DFT results

## GdSi (space group Pnma)
r²SCAN results
plasma energy ħω_p: 1.87 eV
r.m.s. Fermi speed: 3.12 ×10⁵ m/s
ρ$_{0λ}$ product: 47.4 ×10⁻¹⁶ Ω m²
lowest free-carrier plasma energy: 1.42 eV
largest principal plasma frequency: 2.36 eV
resistivity–mean free path product along the best axis: 30.4 ×10⁻¹⁶ Ω m²

## Nb$_{3}$Fe$_{8}$Ga (space group R3m)
r²SCAN results
plasma energy ħω_p: 2.48 eV
r.m.s. Fermi speed: 2.03 ×10⁵ m/s
ρ$_{0λ}$ product: 17.8 ×10⁻¹⁶ Ω m²
lowest free-carrier plasma energy: 2.32 eV
largest principal plasma frequency: 2.56 eV
resistivity–mean free path product along the best axis: 16.4 ×10⁻¹⁶ Ω m²

## Ba$_{4}$GaBi$_{4}$ (space group P4$_{2}$/nmc)
r2SCAN+rVV10 results
plasma energy ħω_p: 1.84 eV
r.m.s. Fermi speed: 3.21 ×10⁵ m/s
ρ$_{0λ}$ product: 48.3 ×10⁻¹⁶ Ω m²
lowest free-carrier plasma energy: 1.77 eV
largest principal plasma frequency: 1.87 eV
resistivity–mean free path product along the best axis: 46.5 ×10⁻¹⁶ Ω m²

## Bi$_{3}$MnSe$_{6}$ (space group R3)
r2SCAN+rVV10 results
plasma energy ħω_p: 1.27 eV
r.m.s. Fermi speed: 2.38 ×10⁵ m/s
ρ$_{0λ}$ product: 76.8 ×10⁻¹⁶ Ω m²
lowest free-carrier plasma energy: 1.26 eV
largest principal plasma frequency: 1.28 eV
resistivity–mean free path product along the best axis: 76.4 ×10⁻¹⁶ Ω m²

## Sr$_{2}$Pt$_{6}$SiAs (space group R-3m)
r²SCAN results
plasma energy ħω_p: 3.70 eV
r.m.s. Fermi speed: 5.64 ×10⁵ m/s
ρ$_{0λ}$ product: 21.8 ×10⁻¹⁶ Ω m²
lowest free-carrier plasma energy: 2.44 eV
largest principal plasma frequency: 4.20 eV
resistivity–mean free path product along the best axis: 17.2 ×10⁻¹⁶ Ω m²

## NbRuZn$_{4}$ (space group F-43m)
r²SCAN results
plasma energy ħω_p: 2.80 eV
r.m.s. Fermi speed: 2.97 ×10⁵ m/s
ρ$_{0λ}$ product: 18.9 ×10⁻¹⁶ Ω m²

## LaAu11Al (space group C2/m)
r²SCAN results
plasma energy ħω_p: 4.37 eV
r.m.s. Fermi speed: 7.05 ×10⁵ m/s
ρ$_{0λ}$ product: 19.1 ×10⁻¹⁶ Ω m²
lowest free-carrier plasma energy: 3.69 eV
largest principal plasma frequency: 4.91 eV
resistivity–mean free path product along the best axis: 15.7 ×10⁻¹⁶ Ω m²

## Ca$_{2}$LaCu$_{2}$Al$_{7}$ (space group R-3m)
r²SCAN results
plasma energy ħω_p: 3.95 eV
r.m.s. Fermi speed: 5.50 ×10⁵ m/s
ρ$_{0λ}$ product: 18.4 ×10⁻¹⁶ Ω m²
lowest free-carrier plasma energy: 3.19 eV
largest principal plasma frequency: 4.28 eV
resistivity–mean free path product along the best axis: 15.6 ×10⁻¹⁶ Ω m²

## Zr$_{3}$Ni$_{2}$RhZn$_{3}$ (space group P-62m)
r²SCAN results
plasma energy ħω_p: 3.40 eV
r.m.s. Fermi speed: 3.26 ×10⁵ m/s
ρ$_{0λ}$ product: 14.6 ×10⁻¹⁶ Ω m²
lowest free-carrier plasma energy: 3.21 eV
largest principal plasma frequency: 3.76 eV
resistivity–mean free path product along the best axis: 12.3 ×10⁻¹⁶ Ω m²

## BaCuTe2Se4 (space group I-42m)
r2SCAN+rVV10 results
plasma energy ħω_p: 3.86 eV
r.m.s. Fermi speed: 6.15 ×10⁵ m/s
ρ$_{0λ}$ product: 21.5 ×10⁻¹⁶ Ω m²
lowest free-carrier plasma energy: 1.34 eV
largest principal plasma frequency: 4.63 eV
resistivity–mean free path product along the best axis: 15.2 ×10⁻¹⁶ Ω m²

## U3Fe2Ge7 (space group Cmmm)
r²SCAN results
plasma energy ħω_p: 2.52 eV
r.m.s. Fermi speed: 2.76 ×10⁵ m/s
ρ$_{0λ}$ product: 26.4 ×10⁻¹⁶ Ω m²
lowest free-carrier plasma energy: 1.55 eV
largest principal plasma frequency: 2.92 eV
resistivity–mean free path product along the best axis: 20.1 ×10⁻¹⁶ Ω m²

## Sc3Pd4Sn4 (space group Immm)
r²SCAN results
plasma energy ħω_p: 2.87 eV
r.m.s. Fermi speed: 3.03 ×10⁵ m/s
ρ$_{0λ}$ product: 20.3 ×10⁻¹⁶ Ω m²
lowest free-carrier plasma energy: 2.33 eV
largest principal plasma frequency: 3.25 eV
resistivity–mean free path product along the best axis: 17.1 ×10⁻¹⁶ Ω m²

## WPd$_{6}$Al (space group P4/mmm)
r²SCAN results
plasma energy ħω_p: 3.16 eV
r.m.s. Fermi speed: 3.31 ×10⁵ m/s
ρ$_{0λ}$ product: 18.4 ×10⁻¹⁶ Ω m²
lowest free-carrier plasma energy: 2.54 eV
largest principal plasma frequency: 3.43 eV
resistivity–mean free path product along the best axis: 15.1 ×10⁻¹⁶ Ω m²

## Ca$_{3}$Ga$_{3}$Ge$_{2}$ (space group Cmcm)
r²SCAN results
plasma energy ħω_p: 2.96 eV
r.m.s. Fermi speed: 5.20 ×10⁵ m/s
ρ$_{0λ}$ product: 31.2 ×10⁻¹⁶ Ω m²
lowest free-carrier plasma energy: 1.80 eV
largest principal plasma frequency: 3.97 eV
resistivity–mean free path product along the best axis: 18.6 ×10⁻¹⁶ Ω m²

## Mg$_{3}$NiPd$_{12}$ (space group P4/mmm)
r²SCAN results
plasma energy ħω_p: 4.65 eV
r.m.s. Fermi speed: 3.49 ×10⁵ m/s
ρ$_{0λ}$ product: 10.1 ×10⁻¹⁶ Ω m²
lowest free-carrier plasma energy: 4.33 eV
largest principal plasma frequency: 4.80 eV
resistivity–mean free path product along the best axis: 9.61 ×10⁻¹⁶ Ω m²

## MgAg$_{7}$Ga$_{2}$Sn$_{2}$ (space group Cmmm)
r²SCAN results
plasma energy ħω_p: 7.01 eV
r.m.s. Fermi speed: 10.6 ×10⁵ m/s
ρ$_{0λ}$ product: 11.0 ×10⁻¹⁶ Ω m²
lowest free-carrier plasma energy: 6.43 eV
largest principal plasma frequency: 7.80 eV
resistivity–mean free path product along the best axis: 9.26 ×10⁻¹⁶ Ω m²

## CaMg4Au5 (space group P4/mmm)
r²SCAN results
plasma energy ħω_p: 7.31 eV
r.m.s. Fermi speed: 10.9 ×10⁵ m/s
ρ$_{0λ}$ product: 10.6 ×10⁻¹⁶ Ω m²
lowest free-carrier plasma energy: 5.81 eV
largest principal plasma frequency: 7.95 eV
resistivity–mean free path product along the best axis: 9.14 ×10⁻¹⁶ Ω m²

## CaPtIn (space group Pnma)
r²SCAN results
plasma energy ħω_p: 4.34 eV
r.m.s. Fermi speed: 6.21 ×10⁵ m/s
ρ$_{0λ}$ product: 17.2 ×10⁻¹⁶ Ω m²
lowest free-carrier plasma energy: 3.89 eV
largest principal plasma frequency: 5.04 eV
resistivity–mean free path product along the best axis: 12.0 ×10⁻¹⁶ Ω m²

## Zr$_{2}$TaRu$_{5}$B$_{2}$ (space group P4/mbm)
r²SCAN results
plasma energy ħω_p: 2.81 eV
r.m.s. Fermi speed: 3.98 ×10⁵ m/s
ρ$_{0λ}$ product: 26.6 ×10⁻¹⁶ Ω m²
lowest free-carrier plasma energy: 2.72 eV
largest principal plasma frequency: 2.86 eV
resistivity–mean free path product along the best axis: 24.8 ×10⁻¹⁶ Ω m²

## Ca$_{2}$Pt$_{5}$Si$_{3}$ (space group Ibam)
r²SCAN results
plasma energy ħω_p: 2.74 eV
r.m.s. Fermi speed: 3.06 ×10⁵ m/s
ρ$_{0λ}$ product: 22.3 ×10⁻¹⁶ Ω m²
lowest free-carrier plasma energy: 2.59 eV
largest principal plasma frequency: 3.00 eV
resistivity–mean free path product along the best axis: 20.3 ×10⁻¹⁶ Ω m²

## Y$_{2}$Co$_{3}$ZnGe$_{4}$ (space group P-4m2)
r²SCAN results
plasma energy ħω_p: 2.53 eV
r.m.s. Fermi speed: 2.73 ×10⁵ m/s
ρ$_{0λ}$ product: 23.5 ×10⁻¹⁶ Ω m²
lowest free-carrier plasma energy: 1.50 eV
largest principal plasma frequency: 2.92 eV
resistivity–mean free path product along the best axis: 18.5 ×10⁻¹⁶ Ω m²

## CaScBi (space group I4/mmm)
r2SCAN+rVV10 results
plasma energy ħω_p: 2.30 eV
r.m.s. Fermi speed: 3.57 ×10⁵ m/s
ρ$_{0λ}$ product: 35.7 ×10⁻¹⁶ Ω m²
lowest free-carrier plasma energy: 1.09 eV
largest principal plasma frequency: 2.72 eV
resistivity–mean free path product along the best axis: 26.5 ×10⁻¹⁶ Ω m²

## Mn3Ge2 (space group R-3m)
r²SCAN results
plasma energy ħω_p: 1.89 eV
r.m.s. Fermi speed: 2.25 ×10⁵ m/s
ρ$_{0λ}$ product: 33.1 ×10⁻¹⁶ Ω m²
lowest free-carrier plasma energy: 1.78 eV
largest principal plasma frequency: 2.08 eV
resistivity–mean free path product along the best axis: 28.2 ×10⁻¹⁶ Ω m²

## TiPdCd (space group P4/nmm)
r²SCAN results
plasma energy ħω_p: 4.86 eV
r.m.s. Fermi speed: 5.14 ×10⁵ m/s
ρ$_{0λ}$ product: 12.1 ×10⁻¹⁶ Ω m²
lowest free-carrier plasma energy: 2.76 eV
largest principal plasma frequency: 5.62 eV
resistivity–mean free path product along the best axis: 9.16 ×10⁻¹⁶ Ω m²

## Ba3AgTl2 (space group Cmmm)
r²SCAN results
plasma energy ħω_p: 3.60 eV
r.m.s. Fermi speed: 6.06 ×10⁵ m/s
ρ$_{0λ}$ product: 23.9 ×10⁻¹⁶ Ω m²
lowest free-carrier plasma energy: 2.79 eV
largest principal plasma frequency: 4.14 eV
resistivity–mean free path product along the best axis: 17.3 ×10⁻¹⁶ Ω m²

## Y$_{2}$Zn$_{2}$Al (space group Immm)
r²SCAN results
plasma energy ħω_p: 4.05 eV
r.m.s. Fermi speed: 4.24 ×10⁵ m/s
ρ$_{0λ}$ product: 13.9 ×10⁻¹⁶ Ω m²
lowest free-carrier plasma energy: 2.86 eV
largest principal plasma frequency: 4.76 eV
resistivity–mean free path product along the best axis: 9.59 ×10⁻¹⁶ Ω m²

## HfRh8 (space group I4/mmm)
r²SCAN results
plasma energy ħω_p: 4.56 eV
r.m.s. Fermi speed: 3.30 ×10⁵ m/s
ρ$_{0λ}$ product: 8.94 ×10⁻¹⁶ Ω m²
lowest free-carrier plasma energy: 4.28 eV
largest principal plasma frequency: 5.08 eV
resistivity–mean free path product along the best axis: 7.43 ×10⁻¹⁶ Ω m²

## Ra$_{2}$YCo$_{3}$O$_{7}$ (space group P2/m)
r2SCAN+U results
plasma energy ħω_p: 2.12 eV
r.m.s. Fermi speed: 5.98 ×10⁵ m/s
ρ$_{0λ}$ product: 65.5 ×10⁻¹⁶ Ω m²
lowest free-carrier plasma energy: 0.07 eV
largest principal plasma frequency: 3.05 eV
resistivity–mean free path product along the best axis: 31.8 ×10⁻¹⁶ Ω m²

## Ta$_{2}$MnRu$_{3}$ (space group P4/mmm)
r²SCAN results
plasma energy ħω_p: 2.76 eV
r.m.s. Fermi speed: 3.88 ×10⁵ m/s
ρ$_{0λ}$ product: 26.5 ×10⁻¹⁶ Ω m²
lowest free-carrier plasma energy: 1.58 eV
largest principal plasma frequency: 3.20 eV
resistivity–mean free path product along the best axis: 19.6 ×10⁻¹⁶ Ω m²

## Au$_{2}$Ge$_{3}$ (space group P6$_{3}$/mmc)
r²SCAN results
plasma energy ħω_p: 5.84 eV
r.m.s. Fermi speed: 8.45 ×10⁵ m/s
ρ$_{0λ}$ product: 12.8 ×10⁻¹⁶ Ω m²
lowest free-carrier plasma energy: 5.76 eV
largest principal plasma frequency: 5.89 eV
resistivity–mean free path product along the best axis: 12.6 ×10⁻¹⁶ Ω m²

## Y$_{2}$Ni$_{3}$AuGa$_{4}$ (space group P-4m2)
r²SCAN results
plasma energy ħω_p: 4.51 eV
r.m.s. Fermi speed: 4.95 ×10⁵ m/s
ρ$_{0λ}$ product: 12.7 ×10⁻¹⁶ Ω m²
lowest free-carrier plasma energy: 3.03 eV
largest principal plasma frequency: 5.10 eV
resistivity–mean free path product along the best axis: 9.96 ×10⁻¹⁶ Ω m²

## Na4Sc3US8 (space group R-3m)
r²SCAN results
plasma energy ħω_p: 0.59 eV
r.m.s. Fermi speed: 1.93 ×10⁵ m/s
ρ$_{0λ}$ product: 284 ×10⁻¹⁶ Ω m²
lowest free-carrier plasma energy: 0.37 eV
largest principal plasma frequency: 0.67 eV
resistivity–mean free path product along the best axis: 221 ×10⁻¹⁶ Ω m²